Formula & Symmetry & Case & Functional & Result \\
\hline
ordered In$_{0.8}$Ga$_{0.2}$N & I$\bar{4}$m2, no. 119 & - & r2SCAN & G$_{Hill}$ 62.78 GPa; Young's modulus (Voigt–Reuss–Hill average) 165.0 GPa; c$_{11}$ 252.8 GPa; c$_{12}$ 63.87 GPa; c$_{13}$ 125.3 GPa; c$_{33}$ 197.4 GPa \\
Al3NbMo4 & P4/mmm & - & PET-OMat-S (machine-learned potential) & G$_{Hill}$ 67.62 GPa; Young's modulus (Voigt–Reuss–Hill average) 178.2 GPa; c$_{11}$ 311.1 GPa; c$_{12}$ 47.78 GPa; c$_{13}$ 112.1 GPa; c$_{33}$ 304.5 GPa \\
calcium silver copper arsenide (Ca₂AgCuAs₂) & #187 & - & MACE-MPA-0 (machine-learned potential) & G$_{Hill}$ 30.65 GPa; Young's modulus (Voigt–Reuss–Hill average) 77.82 GPa; c$_{11}$ 127.7 GPa; c$_{12}$ 54.43 GPa; c$_{13}$ 34.74 GPa; c$_{33}$ 56.23 GPa \\
TaPt$_{4}$Ni$_{4}$ & I4/mmm, no. 139 & - & EAM (force field) & G$_{Hill}$ 62.84 GPa; Young's modulus (Voigt–Reuss–Hill average) 171.7 GPa; c$_{11}$ 317.0 GPa; c$_{12}$ 136.0 GPa; c$_{13}$ 188.9 GPa; c$_{33}$ 264.2 GPa \\
RuCu$_{3}$Al$_{4}$ & P4/mmm, no. 123 & - & MACE-MPA-0 (machine-learned potential) & G$_{Hill}$ 61.07 GPa; Young's modulus (Voigt–Reuss–Hill average) 160.0 GPa; c$_{11}$ 201.3 GPa; c$_{12}$ 110.4 GPa; c$_{13}$ 112.7 GPa; c$_{33}$ 191.8 GPa \\
Sr4HgPb2 & R-3m & - & SevenNet-l3i5 (machine-learned potential) & G$_{Hill}$ 10.93 GPa; Young's modulus (Voigt–Reuss–Hill average) 28.74 GPa; c$_{11}$ 40.82 GPa; c$_{12}$ 19.67 GPa; c$_{13}$ 17.53 GPa; c$_{33}$ 42.38 GPa \\
Cs3RbPd2H4 & Amm2 & - & PBEsol & G$_{Hill}$ 5.01 GPa; Young's modulus (Voigt–Reuss–Hill average) 13.50 GPa; Voigt-Reuss-Hill Poisson ratio ν$_{VRH}$ 0.348; longitudinal wave velocity of the polycrystalline aggregate 2.145 km s⁻¹; polycrystalline shear wave velocity 1.036 km s⁻¹ \\
HfTi$_{5}$Ga$_{2}$O$_{2}$ & Amm2, no. 38 & - & MACE-MPA-0 (machine-learned potential) & G$_{Hill}$ 77.55 GPa; Young's modulus (Voigt–Reuss–Hill average) 202.0 GPa; Voigt-Reuss-Hill Poisson ratio ν$_{VRH}$ 0.302; longitudinal wave velocity of the polycrystalline aggregate 6.271 km s⁻¹; polycrystalline shear wave velocity 3.338 km s⁻¹; Debye temperature from elastic wave velocities 460.1 K \\
AlS$_{2}$ & P$\bar{1}$, no. 2 & using the GaS$_{2}$ cell parameters & r2SCAN+D3(BJ) & G$_{Hill}$ 16.37 GPa; Young's modulus (Voigt–Reuss–Hill average) 40.20 GPa; Voigt-Reuss-Hill Poisson ratio ν$_{VRH}$ 0.228 \\
V$_{3}$In & Cmcm, no. 63 & using the V$_{3}$Al cell parameters & PET-OMAD-S (machine-learned potential) & G$_{Hill}$ 75.94 GPa; Young's modulus (Voigt–Reuss–Hill average) 204.6 GPa; Voigt-Reuss-Hill Poisson ratio ν$_{VRH}$ 0.347; longitudinal wave velocity of the polycrystalline aggregate 6.272 km s⁻¹; polycrystalline shear wave velocity 3.034 km s⁻¹; Debye temperature from elastic wave velocities 426.7 K \\
Ti$_{2}$MnF$_{9}$ & P$\bar{3}$m1, no. 164 & - & CHGNet 0.3.0 (machine-learned potential) & G$_{Hill}$ 21.58 GPa; Young's modulus (Voigt–Reuss–Hill average) 59.27 GPa; c$_{11}$ 108.1 GPa; c$_{12}$ 58.49 GPa; c$_{13}$ 69.67 GPa; c$_{33}$ 89.23 GPa \\
SrCaCo4Al4N8 & P1 & - & SevenNet-0 (machine-learned potential) & G$_{Hill}$ 39.16 GPa; Young's modulus (Voigt–Reuss–Hill average) 105.4 GPa; Voigt-Reuss-Hill Poisson ratio ν$_{VRH}$ 0.346; longitudinal wave velocity of the polycrystalline aggregate 5.937 km s⁻¹; polycrystalline shear wave velocity 2.884 km s⁻¹; Debye temperature from elastic wave velocities 428.3 K \\
Mn$_{4}$RuGe & Cmmm, no. 65 & - & MACE-MPA-0 (machine-learned potential) & G$_{Hill}$ 75.77 GPa; Young's modulus (Voigt–Reuss–Hill average) 194.6 GPa; Voigt-Reuss-Hill Poisson ratio ν$_{VRH}$ 0.284; longitudinal wave velocity of the polycrystalline aggregate 5.270 km s⁻¹; polycrystalline shear wave velocity 2.893 km s⁻¹; Debye temperature from elastic wave velocities 419.1 K \\
Ti$_{6}$CoPt & I4/mmm, no. 139 & - & PET-OMat-S (machine-learned potential) & G$_{Hill}$ 47.20 GPa; Young's modulus (Voigt–Reuss–Hill average) 126.5 GPa; c$_{11}$ 192.5 GPa; c$_{12}$ 99.78 GPa; c$_{13}$ 113.0 GPa; c$_{33}$ 156.4 GPa \\
Pt2PN3 & P21 & - & PET-MAD-S 1.6 (machine-learned potential) & G$_{Hill}$ 143.6 GPa; Young's modulus (Voigt–Reuss–Hill average) 355.9 GPa; Voigt-Reuss-Hill Poisson ratio ν$_{VRH}$ 0.239; longitudinal wave velocity of the polycrystalline aggregate 5.992 km s⁻¹; polycrystalline shear wave velocity 3.507 km s⁻¹; Debye temperature from elastic wave velocities 520.9 K \\
Y$_{3}$SiN & Cmcm, no. 63 & - & PET-OMat-S (machine-learned potential) & G$_{Hill}$ 44.92 GPa; Young's modulus (Voigt–Reuss–Hill average) 113.7 GPa; Voigt-Reuss-Hill Poisson ratio ν$_{VRH}$ 0.265; longitudinal wave velocity of the polycrystalline aggregate 5.361 km s⁻¹; polycrystalline shear wave velocity 3.030 km s⁻¹; Debye temperature from elastic wave velocities 363.9 K \\
C$_{14}$H$_{12}$F$_{4}$Br$_{2}$N$_{2}$ & P2$_{1}$/c, no. 14 & - & PET-MAD-S 1.6+D3(BJ) (machine-learned potential) & G$_{Hill}$ 5.51 GPa; Young's modulus (Voigt–Reuss–Hill average) 13.84 GPa; Voigt-Reuss-Hill Poisson ratio ν$_{VRH}$ 0.256 \\
LaAlO$_{3}$ & P2$_{1}$/m, no. 11 & - & MACE-MPA-0 (machine-learned potential) & G$_{Hill}$ 54.88 GPa; Young's modulus (Voigt–Reuss–Hill average) 141.8 GPa; Voigt-Reuss-Hill Poisson ratio ν$_{VRH}$ 0.292; longitudinal wave velocity of the polycrystalline aggregate 6.152 km s⁻¹; polycrystalline shear wave velocity 3.332 km s⁻¹; Debye temperature from elastic wave velocities 455.3 K \\
Mg$_{3}$Be$_{4}$STe$_{6}$ & R3m, no. 160 & - & MACE-MPA-0 (machine-learned potential) & G$_{Hill}$ 23.11 GPa; Young's modulus (Voigt–Reuss–Hill average) 60.67 GPa; c$_{11}$ 89.27 GPa; c$_{12}$ 34.85 GPa; c$_{13}$ 31.43 GPa; c$_{33}$ 112.8 GPa \\
Cd3Be2Se5 & Imm2 & - & PET-OMAD-S (machine-learned potential) & G$_{Hill}$ 23.94 GPa; Young's modulus (Voigt–Reuss–Hill average) 63.27 GPa; Voigt-Reuss-Hill Poisson ratio ν$_{VRH}$ 0.322; longitudinal wave velocity of the polycrystalline aggregate 4.101 km s⁻¹; polycrystalline shear wave velocity 2.103 km s⁻¹; Debye temperature from elastic wave velocities 246.5 K \\
Rb$_{2}$AgCl & Cmcm, no. 63 & using the Cs$_{2}$AgCl cell parameters & SevenNet-0 (machine-learned potential) & G$_{Hill}$ 5.81 GPa; Young's modulus (Voigt–Reuss–Hill average) 14.22 GPa; Voigt-Reuss-Hill Poisson ratio ν$_{VRH}$ 0.223; longitudinal wave velocity of the polycrystalline aggregate 2.424 km s⁻¹; polycrystalline shear wave velocity 1.448 km s⁻¹; Debye temperature from elastic wave velocities 132.2 K \\
Hf$_{3}$PN & Cmcm, no. 63 & - & SevenNet-l3i5 (machine-learned potential) & G$_{Hill}$ 64.05 GPa; Young's modulus (Voigt–Reuss–Hill average) 169.4 GPa; Voigt-Reuss-Hill Poisson ratio ν$_{VRH}$ 0.322; longitudinal wave velocity of the polycrystalline aggregate 4.423 km s⁻¹; polycrystalline shear wave velocity 2.264 km s⁻¹; Debye temperature from elastic wave velocities 303.3 K \\
rock-salt TiO & - & - & MACE-MPA-0 (machine-learned potential) & G$_{Hill}$ 70.86 GPa; Young's modulus (Voigt–Reuss–Hill average) 191.8 GPa; energy per atom referenced to the P$\bar{6}$2m structure 13.93 meV/atom; Voigt-Reuss-Hill Poisson ratio ν$_{VRH}$ 0.353 \\
Cd3Hg2Se4Te & Imm2 & - & Stillinger-Weber (force field) & G$_{Hill}$ 23.06 GPa; Young's modulus (Voigt–Reuss–Hill average) 59.97 GPa; Voigt-Reuss-Hill Poisson ratio ν$_{VRH}$ 0.300; longitudinal wave velocity of the polycrystalline aggregate 3.457 km s⁻¹; polycrystalline shear wave velocity 1.848 km s⁻¹; Debye temperature from elastic wave velocities 199.9 K \\